Computed values

formula, system, method, remark, "log₁₀ of the reaction probability per gas-surface collision at 300 °C, without blocking by the layer"
step HCOOH* → COOH* + H* on hfac-precovered Rh(211) (1.7 hfac/nm²), "1.78 nm² cell, hfac: hexafluoroacetylacetonate", harmonic transition-state theory on rev-vdW-DF2, this method missed its lab check on clean surfaces' barriers; the layer has a lower arrangement that the search missed; the search may have missed a lower arrangement of the layer; any barrier to entering the layer is left out; the saddle is mainly another motion than the bond's breaking, 0.0